First-principles data

We ran r2SCAN on Y8Ni2S (C2/m) (remark: metallic, and in good metals electrons carry most of the heat) and found that its bulk-to-shear modulus ratio is 1.94, its speed of sound (longitudinal) is 4.26 km s⁻¹, its transverse sound velocity is 2.35 km s⁻¹, its vm is 2.62 km s⁻¹, its ΘD is 260 K and its minimum phonon thermal conductivity is 0.55 W/(m·K).